Relaxed structures from a DFT study of these cases:
- a Si dangling bond (backed by three N) with added S near the interface of SiO2 on Si3N4
- a Si dangling bond (backed by three N) near the interface of SiO2 on Si3N4

They can include metastable forms and reference structures, such as a clean host or a free molecule. Learned potentials proposed many of the starting structures, and made any amorphous part.

A periodic cell (H10N81O75SSi97, charge +2, net moment 1 μB), relaxed in r2SCAN:
264
Lattice="11.3 0 0 0 11.3 0 0.0291 0.0511 25.4063" pbc="T T T"
Si 6.883 8.628 0.145
O 6.286 10.143 0.094
Si 3.198 9.733 0.25
N 1.79 6.458 0.315
O 10.52 10.589 0.312
O 8.968 5.906 0.353
N 10.718 7.867 0.399
Si 9.606 2.234 0.664
O 4.991 5.923 0.727
N 4.181 8.356 0.689
O 11.056 2.928 0.939
N 1.679 9.253 0.866
Si 1.131 2.006 1.049
Si 6.109 4.788 1.035
N 3.769 11.129 1.081
N 8.279 3.075 1.291
Si 3.46 3.814 1.308
Si 5.503 10.885 1.257
Si 10.001 6.618 1.364
N 6.259 0.996 1.65
O 2.527 2.538 1.688
N 5.072 3.499 1.708
N 6.646 7.964 1.732
N 9.247 0.847 1.823
Si 1.504 6.117 1.928
Si 10.608 11.114 1.871
N 11.183 5.498 1.976
Si 7.768 1.575 2.085
N 0.657 0.879 2.229
Si 5.016 8.339 2.213
N 2.712 4.962 2.337
N 7.078 5.279 2.406
Si 1.288 9.166 2.549
Si 5.503 2.143 2.711
Si 8.002 3.888 2.781
N 10.974 9.758 2.85
N 5.148 9.964 2.765
Si 7.389 6.929 2.863
N 9.136 7.108 2.871
H 10.261 9.038 2.915
Si 3.732 10.984 2.861
H 3.787 6.505 3.03
N 1.45 7.521 3.059
N 7.051 2.542 3.418
Si 10.941 4.617 3.429
N 4.422 7.216 3.38
N 2.367 10.152 3.525
N 4.291 1.229 3.624
N 0.845 3.436 3.744
N 9.443 3.882 3.743
Si 0.655 1.71 3.818
Si 2.36 4.23 3.844
H 9.678 1.9 4.114
N 10.414 1.308 4.468
Si 9.621 6.727 4.509
N 6.77 7.405 4.515
N 11.114 5.985 4.627
N 2.389 5.653 4.746
Si 1.292 6.887 4.686
N 1.92 1.157 4.894
Si 5.16 7.065 4.888
N 3.433 3.51 4.998
Si 1.793 10.743 5.043
Si 3.507 1.836 5.074
N 8.377 5.598 5.14
H 7.419 2.449 5.195
Si 8.988 4.057 5.456
N 0.251 10.441 5.66
Si 10.239 0.346 5.812
N 9.236 7.83 5.819
Si 7.733 6.939 5.873
N 4.716 8.459 5.904
S 5.608 9.863 5.911
N 8.062 2.708 5.96
Si 3.283 4.97 5.962
N 4.842 5.726 6.017
N 1.721 7.666 6.201
H 10.807 5.036 6.369
N 2.82 10.19 6.35
N 8.918 10.666 6.365
N 4.193 1.468 6.665
N 10.124 4.346 6.663
Si 3.134 8.539 6.672
Si 9.456 9.09 6.911
Si 4.062 11.118 7.055
N 10.75 0.875 7.333
N 2.312 5.163 7.397
Si 5.771 5.27 7.42
N 6.976 6.609 7.401
Si 0.429 10.703 7.368
Si 7.47 2.465 7.543
N 6.039 3.532 7.611
Si 1.85 6.775 7.747
N 6.815 0.791 7.896
N 10.891 9.308 7.948
Si 8.101 10.893 7.885
N 8.004 9.098 8.006
Si 4.66 2.538 8.087
N 1.638 0.287 8.226
N 3.284 7.697 8.188
N 0.558 3.203 8.262
Si 10.225 3.843 8.251
Si 6.92 7.945 8.44
Si 0.499 1.545 8.46
N 8.903 2.744 8.538
Si 1.946 4.061 8.654
N 4.207 10.816 8.736
N 3.258 3.077 8.88
N 4.945 5.563 8.858
N 0.662 6.969 8.977
Si 5.678 0.353 9.233
Si 0.309 8.629 9.334
N 8.927 11.252 9.312
Si 4.333 7.038 9.431
Si 2.582 11.002 9.52
N 10.199 4.933 9.584
H 5.238 4.952 9.611
N 5.745 8.102 9.624
Si 9.396 1.568 9.706
N 5.105 1.849 9.684
N 1.75 9.545 9.91
N 11.091 1.374 10.039
N 1.705 4.818 10.186
H 9.416 4.801 10.211
Si 0.257 5.754 10.232
N 6.492 10.666 10.323
Si 3.585 2.313 10.444
N 2.434 1.019 10.73
Si 8.053 11.257 10.779
N 10.922 8.713 10.899
N 3.838 6.546 11.005
H 8.803 7.102 11.048
Si 5.882 9.209 10.988
N 8.417 1.666 11.085
Si 0.637 0.916 11.448
Si 2.934 5.041 11.362
Si 1.183 9.242 11.513
N 3.704 3.509 11.709
Si 9.984 7.58 11.793
N 11.167 6.274 11.853
O 7.076 8.795 12.011
N 4.454 9.223 11.953
Si 3.759 7.664 12.338
N 0.947 10.711 12.308
N 8.714 10.822 12.311
N 2.035 8.03 12.425
Si 9.081 1.236 12.596
N 10.783 1.647 12.658
O 2.246 5.439 12.785
O 5.621 4.776 12.916
Si 1.152 6.626 12.963
Si 7.462 9.991 13.098
N 6.094 11.099 13.079
Si 4.552 3.576 13.283
N 9.621 8.206 13.338
Si 4.605 10.29 13.384
O 5.422 2.274 13.617
H 10.22 8.994 13.57
O 3.251 11.163 13.573
N 4.667 7.077 13.745
O 8.044 1.671 13.784
Si 6.032 5.989 13.915
O 7.472 6.79 13.886
Si 1.689 10.771 13.854
Si 6.502 1.177 14.036
Si 0.137 1.934 14.195
O 1.263 3.079 14.182
O 0.823 6.883 14.531
O 3.629 3.786 14.638
Si 8.429 7.958 14.555
O 0.881 0.573 14.671
O 1.507 9.425 14.691
N 7.586 9.465 14.721
N 4.852 9.558 14.933
O 10.299 2.29 15.256
O 6.221 5.169 15.307
Si 4.519 7.923 15.258
Si 2.281 3.297 15.448
O 6.362 0.538 15.532
Si 1.524 8.019 15.482
Si 6.283 10.193 15.7
O 3.048 7.618 15.824
O 9.151 7.748 15.972
O 2.451 1.866 16.247
O 5.646 7.399 16.32
O 1.53 4.349 16.475
Si 6.339 5.964 16.714
Si 10.257 2.013 16.85
O 10.503 5.756 16.836
O 0.815 8.227 16.901
O 8.757 1.548 17.149
Si 9.315 6.767 17.249
O 0.094 0.955 17.262
O 7.827 6.097 17.338
O 6.146 9.933 17.293
Si 1.7 0.891 17.377
Si 0.225 4.658 17.443
O 1.98 10.566 17.472
O 10.611 3.351 17.652
O 5.453 5.122 17.724
Si 1.22 9.256 18.108
O 4.668 2.775 18.345
Si 7.963 1.786 18.53
O 7.266 3.248 18.544
O 6.828 0.697 18.708
O 2.253 1.57 18.741
Si 5.786 3.893 18.707
O 9.681 7.498 18.659
O 11.092 9.717 18.722
Si 5.822 10.766 18.656
O 4.364 0.148 18.776
O 0.628 5.146 18.916
Si 3.822 1.638 19.131
O 2.089 8.399 19.201
Si 9.978 8.851 19.522
O 9.043 1.51 19.692
O 8.559 9.59 19.733
O 6.026 9.838 19.972
O 5.723 4.587 20.157
O 3.832 6.542 20.185
Si 0.753 4.981 20.518
Si 2.515 7.462 20.475
O 3.938 2.111 20.67
O 1.841 3.803 20.737
Si 7.393 9.841 20.845
O 1.33 6.443 20.973
O 10.598 8.745 21.031
Si 4.835 5.59 21.055
Si 8.97 0.998 21.222
O 10.664 4.546 21.3
Si 3.143 3.234 21.51
O 7.684 11.317 21.496
O 10.256 0.082 21.57
O 2.921 8.452 21.709
O 5.81 6.518 21.928
O 8.95 2.41 22.024
O 3.997 4.537 21.972
O 7.335 8.686 21.983
Si 10.851 9.975 22.084
O 1.133 10.269 22.302
Si 10.048 3.533 22.447
O 2.674 2.44 22.819
Si 6.844 7.374 22.807
Si 2.196 9.223 22.914
O 11.277 2.632 22.979
O 8.107 6.443 23.24
O 10.166 9.486 23.465
Si 1.396 2.898 23.656
O 9.36 4.294 23.718
O 1.422 4.583 23.737
O 1.294 8.162 23.767
O 3.656 6.511 23.94
O 3.199 9.883 24.022
N 6.124 7.771 24.317
Si 8.335 5.335 24.406
Si 2.521 5.479 24.536
H 9.507 1.79 24.706
O 1.491 1.854 24.906
O 6.92 4.733 24.992
Si 4.709 7.143 25.026
Si 9.976 9.282 25.04
O 3.337 4.226 25.174
Si 1.076 7.982 25.346
O 8.451 8.913 25.284

A periodic cell (H10N81O75SSi97, charge +1), relaxed in r2SCAN:
264
Lattice="11.3 0 0 0 11.3 0 0.0291 0.0511 25.4063" pbc="T T T"
O 6.288 10.084 0.042
Si 6.886 8.575 0.112
Si 3.209 9.679 0.232
O 8.971 5.883 0.346
N 1.786 6.414 0.309
O 10.526 10.538 0.295
N 10.718 7.827 0.393
Si 9.618 2.185 0.648
O 4.995 5.864 0.672
N 4.188 8.297 0.65
O 11.067 2.887 0.901
N 1.693 9.201 0.867
Si 1.136 1.958 1.021
Si 6.117 4.742 1.006
N 3.777 11.076 1.029
Si 5.511 10.822 1.218
N 8.298 3.03 1.27
Si 3.46 3.775 1.29
Si 10.002 6.586 1.374
N 6.284 0.943 1.568
N 5.08 3.453 1.648
O 2.52 2.506 1.652
N 6.661 7.904 1.684
N 9.261 0.799 1.799
Si 1.511 6.073 1.93
Si 10.623 11.064 1.857
N 11.184 5.464 1.972
Si 7.775 1.52 2.054
N 0.662 0.832 2.195
Si 5.028 8.278 2.182
N 2.714 4.915 2.332
N 7.082 5.23 2.382
Si 5.502 2.078 2.628
Si 1.314 9.115 2.56
N 5.169 9.9 2.718
Si 7.994 3.832 2.761
Si 7.388 6.886 2.842
N 10.995 9.711 2.837
Si 3.753 10.923 2.81
H 3.871 6.351 2.895
N 9.137 7.067 2.88
H 10.278 8.999 2.931
N 1.471 7.465 3.07
N 4.449 7.089 3.287
N 7.042 2.48 3.375
Si 10.929 4.592 3.428
N 4.267 1.19 3.459
N 2.402 10.091 3.523
N 0.826 3.4 3.718
N 9.415 3.884 3.745
Si 0.659 1.665 3.792
Si 2.356 4.168 3.838
H 9.674 1.884 4.119
N 10.411 1.276 4.442
Si 9.635 6.739 4.54
N 6.757 7.356 4.466
N 11.117 5.962 4.626
Si 1.318 6.819 4.7
N 1.929 1.109 4.825
N 2.401 5.57 4.785
Si 5.138 6.997 4.824
N 3.443 3.417 4.931
Si 3.565 1.723 4.976
Si 1.829 10.711 5.039
H 7.379 2.446 5.212
N 8.413 5.625 5.225
Si 8.989 4.061 5.456
N 0.275 10.431 5.647
Si 10.272 0.34 5.81
N 9.223 7.899 5.808
N 4.58 8.333 5.764
Si 7.721 7 5.851
N 8.023 2.747 5.958
Si 3.345 4.832 5.95
N 4.903 5.595 5.988
N 1.706 7.59 6.22
N 4.347 1.254 6.349
H 10.896 4.923 6.282
S 5.661 9.446 6.447
N 2.792 10.137 6.435
N 8.937 10.72 6.404
N 10.213 4.245 6.607
Si 3.128 8.476 6.639
Si 9.439 9.129 6.962
Si 4.012 11.173 7.094
N 10.818 0.889 7.311
Si 0.502 10.705 7.349
Si 5.895 5.372 7.367
N 6.914 6.778 7.36
N 2.45 5.103 7.458
Si 7.533 2.485 7.563
Si 1.89 6.714 7.748
N 6.276 3.695 7.827
N 10.935 9.331 7.948
Si 8.139 10.953 7.939
N 6.868 0.898 7.991
Si 6.629 8.312 8.139
N 8.055 9.179 8.103
Si 10.307 3.837 8.222
N 3.319 7.63 8.185
N 1.663 0.309 8.267
N 0.647 3.201 8.29
Si 0.52 1.545 8.469
N 8.989 2.751 8.531
Si 2.021 4.045 8.733
N 4.207 11.105 8.823
Si 5.04 3.438 8.98
N 5.119 5.465 8.995
N 0.714 6.973 8.987
N 3.38 3.136 9.084
Si 5.691 0.607 9.289
Si 0.359 8.646 9.317
N 8.98 11.3 9.363
N 10.245 4.943 9.545
Si 4.33 7.051 9.462
H 5.942 5.545 9.609
N 5.694 8.144 9.594
Si 2.607 11.065 9.566
Si 9.433 1.614 9.742
N 1.806 9.571 9.929
N 11.124 1.416 10.067
N 5.297 2.096 10.077
H 9.42 4.844 10.12
N 1.709 4.832 10.241
Si 0.27 5.779 10.232
N 6.462 10.771 10.32
Si 3.588 2.309 10.635
N 2.432 1.04 10.819
Si 8.045 11.312 10.783
N 10.954 8.736 10.878
Si 5.863 9.269 10.927
N 3.834 6.547 11.034
H 8.807 7.143 11.018
N 8.43 1.731 11.106
Si 2.907 5.06 11.441
Si 0.628 0.942 11.484
Si 1.195 9.272 11.511
N 11.159 6.308 11.848
Si 9.985 7.621 11.758
N 3.638 3.534 11.866
O 7.056 8.862 11.972
N 4.454 9.258 11.956
Si 3.761 7.702 12.342
N 0.919 10.727 12.331
N 8.694 10.876 12.328
N 2.036 8.067 12.45
Si 9.067 1.282 12.617
N 10.776 1.68 12.69
O 2.22 5.49 12.849
O 5.621 4.79 12.942
Si 1.123 6.676 12.974
Si 7.436 10.03 13.081
N 6.072 11.144 13.108
N 9.623 8.254 13.307
Si 4.542 3.617 13.382
Si 4.595 10.312 13.389
H 10.192 9.069 13.515
O 3.233 11.174 13.596
O 5.402 2.312 13.731
N 4.673 7.103 13.748
O 8.031 1.714 13.812
O 7.483 6.818 13.839
Si 6.044 6.027 13.905
Si 1.669 10.788 13.869
Si 6.496 1.204 14.077
Si 0.14 1.964 14.218
O 1.28 3.098 14.212
O 0.768 6.923 14.54
Si 8.435 7.986 14.517
O 0.877 0.599 14.693
O 3.631 3.851 14.741
O 1.474 9.456 14.723
N 7.575 9.478 14.702
N 4.842 9.576 14.944
O 10.312 2.329 15.288
O 6.257 5.215 15.299
Si 4.502 7.941 15.259
Si 2.273 3.319 15.495
Si 1.496 8.039 15.486
O 6.378 0.542 15.567
Si 6.284 10.196 15.699
O 3.023 7.63 15.804
O 9.138 7.739 15.941
O 2.447 1.878 16.276
O 5.605 7.408 16.343
O 1.499 4.354 16.517
Si 6.322 5.984 16.718
O 10.461 5.739 16.839
Si 10.255 2.015 16.873
O 0.803 8.223 16.917
O 8.761 1.523 17.154
Si 9.293 6.78 17.235
O 0.093 0.957 17.28
O 6.162 9.918 17.293
Si 1.698 0.885 17.39
O 7.798 6.136 17.364
Si 0.187 4.66 17.47
O 1.978 10.561 17.476
O 10.588 3.345 17.7
O 5.441 5.094 17.692
Si 1.219 9.253 18.118
O 4.668 2.746 18.319
Si 7.961 1.767 18.531
O 7.264 3.231 18.52
O 9.679 7.516 18.633
O 6.821 0.685 18.717
Si 5.781 3.869 18.678
O 11.096 9.729 18.731
Si 5.826 10.745 18.656
O 4.365 0.124 18.77
O 2.255 1.547 18.76
O 0.593 5.17 18.931
Si 3.829 1.615 19.126
O 2.086 8.387 19.205
Si 9.974 8.855 19.512
O 9.036 1.494 19.696
O 8.557 9.597 19.719
O 6.027 9.818 19.972
O 5.717 4.563 20.125
O 3.831 6.521 20.163
Si 0.751 4.97 20.528
Si 2.518 7.442 20.474
O 3.958 2.103 20.657
O 1.851 3.792 20.708
Si 7.396 9.821 20.844
Si 4.838 5.57 21.03
O 1.338 6.427 20.985
O 10.587 8.721 21.017
Si 8.97 0.976 21.227
O 10.666 4.525 21.302
Si 3.147 3.22 21.494
O 7.682 11.296 21.501
O 10.255 0.054 21.563
O 2.931 8.424 21.704
O 5.832 6.493 21.881
O 8.95 2.389 22.025
O 4.004 4.52 21.95
O 7.356 8.65 21.962
Si 10.851 9.945 22.078
O 1.135 10.228 22.279
Si 10.059 3.505 22.45
O 2.677 2.418 22.793
Si 6.862 7.332 22.785
O 11.29 2.592 22.946
Si 2.191 9.183 22.91
O 8.124 6.398 23.213
O 10.174 9.449 23.45
Si 1.401 2.864 23.643
O 9.388 4.267 23.721
O 1.415 4.551 23.71
O 1.288 8.127 23.763
O 3.641 6.469 23.909
O 3.196 9.843 24.002
N 6.127 7.718 24.278
Si 8.351 5.306 24.401
Si 2.509 5.445 24.525
H 9.514 1.744 24.687
O 1.494 1.805 24.873
O 6.94 4.691 24.965
Si 4.709 7.095 24.99
Si 9.978 9.235 25.028
O 3.316 4.186 25.153
O 8.451 8.859 25.227
Si 1.078 7.943 25.349

A periodic cell (H10N81O75SSi97, charge -1), relaxed in r2SCAN:
264
Lattice="11.3 0 0 0 11.3 0 0.0291 0.0511 25.4063" pbc="T T T"
O 6.27 10.065 0.049
Si 6.873 8.555 0.116
O 8.956 5.883 0.341
N 1.751 6.397 0.3
Si 3.198 9.648 0.255
O 10.518 10.525 0.299
N 10.694 7.814 0.391
N 4.177 8.263 0.646
Si 9.604 2.162 0.664
O 4.998 5.826 0.657
O 11.061 2.86 0.879
N 1.679 9.174 0.882
Si 1.133 1.937 1.025
Si 6.117 4.705 1.021
N 3.768 11.039 1.058
Si 5.504 10.794 1.241
N 8.291 3.013 1.291
Si 3.449 3.761 1.307
Si 9.98 6.573 1.394
N 6.272 0.917 1.592
O 2.525 2.473 1.649
N 5.07 3.416 1.652
N 6.656 7.865 1.669
N 9.245 0.773 1.798
Si 1.483 6.06 1.931
Si 10.616 11.046 1.871
N 11.157 5.446 1.974
Si 7.764 1.504 2.074
N 0.651 0.816 2.194
Si 5.024 8.23 2.181
N 2.689 4.918 2.305
N 7.077 5.208 2.386
Si 1.302 9.073 2.588
Si 5.49 2.051 2.668
N 5.175 9.845 2.718
Si 7.989 3.818 2.792
N 10.983 9.686 2.84
Si 3.754 10.845 2.844
H 3.847 6.334 2.919
Si 7.375 6.87 2.866
N 9.123 7.061 2.884
H 10.257 8.989 2.971
N 1.475 7.424 3.08
N 4.436 7.075 3.286
N 7.033 2.46 3.39
N 4.321 1.068 3.53
Si 10.92 4.59 3.457
N 2.373 10.07 3.537
N 0.826 3.397 3.699
Si 0.644 1.676 3.789
N 9.408 3.865 3.767
Si 2.374 4.181 3.827
H 9.693 1.942 4.149
N 10.398 1.274 4.426
N 6.741 7.365 4.454
N 11.107 5.957 4.624
Si 9.624 6.733 4.564
N 3.579 3.397 4.67
Si 1.349 6.761 4.74
N 1.923 1.119 4.807
Si 5.111 7.004 4.843
Si 3.526 1.756 4.91
N 2.392 5.482 4.866
Si 1.808 10.722 5.058
N 8.391 5.616 5.204
H 7.384 2.439 5.272
Si 8.966 4.056 5.494
N 4.572 8.401 5.725
N 0.257 10.468 5.668
Si 10.23 0.373 5.823
N 9.2 7.891 5.813
N 4.875 5.655 5.927
Si 7.685 6.981 5.854
N 8.047 2.71 6.005
Si 3.413 4.668 6.076
N 1.689 7.658 6.186
H 10.908 4.909 6.323
S 5.652 9.508 6.42
N 2.862 10.223 6.364
N 8.903 10.731 6.394
N 4.197 1.457 6.503
N 10.186 4.268 6.631
Si 3.122 8.523 6.62
Si 9.4 9.138 6.962
Si 4.055 11.181 7.137
N 10.768 0.933 7.317
N 6.872 6.774 7.343
Si 5.761 5.351 7.383
Si 0.421 10.742 7.377
Si 4.355 3.002 7.479
N 2.267 5.179 7.46
Si 7.419 2.522 7.612
N 6.056 3.602 7.637
Si 1.851 6.776 7.751
Si 8.075 10.972 7.935
N 6.785 0.89 8.01
N 10.89 9.352 7.96
Si 6.625 8.289 8.149
N 8.032 9.185 8.088
N 1.621 0.317 8.249
N 3.266 7.742 8.171
N 0.601 3.222 8.311
Si 10.269 3.855 8.251
Si 0.493 1.575 8.483
N 8.908 2.812 8.564
Si 2.023 4.048 8.714
N 4.928 5.621 8.834
N 4.173 11.072 8.831
N 3.359 3.01 8.929
N 0.695 7.037 9.021
N 8.964 0.03 9.325
Si 0.327 8.687 9.342
Si 5.643 0.576 9.434
Si 4.32 7.089 9.415
H 5.18 4.942 9.542
N 10.242 4.968 9.56
N 5.673 8.188 9.58
Si 2.567 11.116 9.576
Si 9.386 1.646 9.732
N 1.756 9.623 9.944
N 11.072 1.431 10.062
H 9.365 5.02 10.058
N 1.711 4.825 10.237
Si 0.288 5.793 10.219
N 6.54 10.666 10.29
N 5.244 1.789 10.433
Si 3.7 2.328 10.537
N 2.369 1.107 10.791
Si 8.062 11.288 10.766
N 10.921 8.773 10.908
Si 5.886 9.239 10.93
N 3.815 6.595 11.01
H 8.806 7.137 11.044
N 8.412 1.705 11.115
Si 0.653 0.988 11.444
Si 2.92 5.088 11.408
Si 1.171 9.312 11.525
N 3.642 3.576 11.803
N 11.174 6.325 11.847
Si 9.99 7.623 11.768
O 7.04 8.816 12.026
N 4.461 9.271 11.954
Si 3.753 7.722 12.319
N 0.904 10.765 12.341
N 8.712 10.85 12.322
N 2.031 8.111 12.466
Si 9.074 1.265 12.602
N 10.772 1.699 12.681
O 2.245 5.529 12.835
O 5.649 4.8 12.932
Si 1.139 6.699 12.96
Si 7.441 10.028 13.072
N 6.087 11.141 13.11
Si 4.549 3.617 13.292
N 9.636 8.242 13.329
Si 4.598 10.328 13.363
H 10.175 9.085 13.504
O 3.237 11.184 13.606
O 5.413 2.336 13.734
N 4.677 7.115 13.744
O 8.05 1.696 13.815
Si 6.038 6.03 13.899
O 7.488 6.814 13.892
Si 1.667 10.816 13.857
Si 6.5 1.219 14.047
Si 0.135 1.983 14.195
O 1.258 3.133 14.206
O 0.785 6.936 14.538
Si 8.44 8 14.526
O 0.892 0.636 14.7
O 3.634 3.853 14.683
O 1.455 9.498 14.744
N 7.592 9.495 14.709
N 4.85 9.595 14.935
Si 4.512 7.962 15.242
O 10.315 2.345 15.286
O 6.229 5.222 15.308
Si 2.289 3.341 15.451
Si 1.504 8.064 15.467
O 6.379 0.568 15.556
Si 6.292 10.223 15.669
O 3.032 7.669 15.804
O 9.146 7.768 15.962
O 2.459 1.906 16.266
O 5.598 7.428 16.355
O 1.52 4.369 16.506
Si 6.317 6.004 16.709
O 10.464 5.744 16.838
Si 10.269 2.026 16.86
O 0.816 8.227 16.914
O 8.777 1.533 17.162
Si 9.296 6.787 17.229
O 0.101 0.966 17.281
O 6.183 9.943 17.277
Si 1.709 0.902 17.36
Si 0.206 4.668 17.449
O 7.8 6.143 17.358
O 1.985 10.574 17.479
O 10.607 3.352 17.696
O 5.456 5.119 17.714
Si 1.227 9.26 18.105
O 4.687 2.755 18.317
Si 7.975 1.776 18.532
O 7.281 3.242 18.534
O 9.686 7.506 18.643
Si 5.842 10.755 18.636
O 6.831 0.7 18.731
O 2.268 1.557 18.74
Si 5.796 3.882 18.677
O 11.103 9.728 18.73
O 4.38 0.133 18.762
O 0.602 5.173 18.921
Si 3.839 1.623 19.109
O 2.086 8.396 19.211
Si 9.985 8.85 19.51
O 9.046 1.496 19.703
O 8.568 9.593 19.72
O 6.037 9.823 19.955
O 5.718 4.557 20.135
O 3.82 6.516 20.165
Si 0.748 4.966 20.515
Si 2.51 7.443 20.474
O 3.956 2.103 20.645
O 1.846 3.788 20.698
Si 7.398 9.814 20.837
Si 4.829 5.564 21.029
O 1.329 6.424 20.98
O 10.593 8.719 21.018
Si 8.973 0.97 21.229
O 10.665 4.514 21.294
Si 3.138 3.212 21.487
O 7.686 11.287 21.5
O 10.258 0.05 21.565
O 2.921 8.416 21.714
O 3.996 4.511 21.946
O 5.82 6.492 21.875
O 8.949 2.383 22.029
O 7.348 8.639 21.951
Si 10.852 9.94 22.085
O 1.136 10.225 22.284
Si 10.06 3.499 22.453
O 2.668 2.403 22.779
Si 6.852 7.324 22.786
O 11.289 2.581 22.943
Si 2.183 9.174 22.926
O 8.107 6.378 23.207
O 10.169 9.447 23.452
Si 1.401 2.849 23.648
O 9.388 4.269 23.714
O 1.413 4.534 23.699
O 1.268 8.124 23.767
O 3.629 6.444 23.912
O 3.185 9.831 24.018
N 6.112 7.706 24.271
Si 8.341 5.293 24.408
Si 2.494 5.426 24.54
H 9.481 1.737 24.697
O 1.497 1.788 24.87
O 6.939 4.658 24.966
Si 4.702 7.066 24.992
Si 9.965 9.225 25.034
O 3.296 4.162 25.162
O 8.431 8.858 25.193
Si 1.055 7.93 25.357
